Calculated properties

Crystal	Space group	System	Method	Result
B1 ScN	-	uniaxial [001] strain of +1%	RPBE	total energy per atom referenced to zero strain 0.997 meV/atom; uniaxial stress (tension positive) 2.801 GPa
trigonal MoCrN2	P-3m1, No. 164	+1% (10-10) biaxial strain	MACE-MPA-0 (machine-learned potential)	total energy per atom referenced to zero strain 4.199 meV/atom; average in-plane stress (tensile positive) 7.237 GPa
monoclinic SnZnO3	C2/m, No. 12	under +2.25% shear between [100] and [010]	DFT-PBE	total energy per atom referenced to zero strain 1.278 meV/atom; shear component of the stress tensor 1.415 GPa
orthorhombic Al4As3Sb	Pmm2, No. 25	ε_biax = -2.4% in the (100) plane, all other strains zero	DFT-PBEsol	total energy per atom referenced to zero strain 14.88 meV/atom; average in-plane stress (tensile positive) -4.251 GPa
orthorhombic Ga3Au3Hf2	Amm2, No. 38	uniaxial ε_[001] = -2.4%, ε⊥ = 0	MACE-MPA-0 (machine-learned potential)	total energy per atom referenced to zero strain 4.445 meV/atom; uniaxial stress (tension positive) -3.638 GPa
Mo2SSe3	-	two-dimensional structure, uniaxial strain of -1.5% parallel to the shortest primitive vector	DFT-PBE	total energy per atom referenced to zero strain 2.460 meV/atom; 2D uniaxial stress σ (positive in tension) -1.710 N/m
orthorhombic Zn4MgSeTe4	Imm2, No. 44	uniaxial ε_[001] = +2.4%, ε⊥ = 0	PET-MAD-S 1.6+D3(BJ) (machine-learned potential)	total energy per atom referenced to zero strain 3.447 meV/atom; uniaxial stress (tension positive) 1.620 GPa
2H-SiGe	-	ε_biax = +2.4% in the (10-10) plane, all other strains zero	DFT-PBEsol	total energy per atom referenced to zero strain 15.03 meV/atom; average in-plane stress (tensile positive) 4.452 GPa